Q: What does Stillinger-Weber (force field) give for ordered ZnTe0.25Se0.75 in P-43m (remark: without LO-TO splitting)?
A: The highest zone-center phonon is 323 cm-1.

Q: What does GGA-PBEsol give for Cu3Au-type MnPd3?
A: The formation energy is -0.17 eV/atom.

Task: estimate the PBE+U result for LiCoPtO4 in Imma.
Answer: magnetic moment 0.00 μB/atom

Q: What does MACE-MPA-0 (machine-learned potential) give for Sc2GaAlO6 in R3 (ε_biax = -3% in the (0001) plane)?
A: The volume is 10.2 Å³/atom.

Task: estimate the PET-OMAD-S (machine-learned potential) result for hexagonal close-packed Mg (ε_biax = -1.5% in the (10-10) plane).
Answer: lowest optical phonon at the zone centre (negative if imaginary) 129.3 cm⁻¹

Task: estimate the PET-OMat-S (machine-learned potential) result for BiCrO3 in R32.
Answer: shear modulus (Hill average) 50.66 GPa, Young's modulus (Hill average) 135.8 GPa, elastic constant C11 229.2 GPa, elastic constant C12 130.4 GPa, elastic constant C13 107.2 GPa and elastic constant C33 162.0 GPa

Task: estimate the PET-MAD-S 1.6+D3(BJ) (machine-learned potential) result for Sb2Se2Te in R-3m (ε_biax = -1% in the (0001) plane).
Answer: energy relative to the unstrained cell 1.314 meV/atom and mean in-plane stress, positive in tension -0.755 GPa

Task: estimate the GGA-PBEsol result for Sr3Hf2NbO9 in P4/mmm.
Answer: density of states within about 0.4 eV of the Fermi level 0.153 states/eV per atom

Q: What does r2SCAN+rVV10 give for NbSnS2Se2 in P3m1 (remark: doubtful: it includes the strain energy of another functional's geometry)?
A: The formation energy is -0.62 eV/atom.

Q: What does vdW-DF-cx give for O3-type NaCrS2 (remark: without LO-TO splitting)?
A: The highest zone-center phonon is 325 cm-1.

Task: estimate the GGA-PBE result for Ti2PtCo in P4/mmm (remark: doubtful).
Answer: mean Fermi velocity 3.038 10⁵ m/s

Q: What does r²SCAN give for a 2D sheet of HfSnS2Se2?
A: The density of states within about 0.2 eV of the Fermi level is 0.103 states/eV per atom.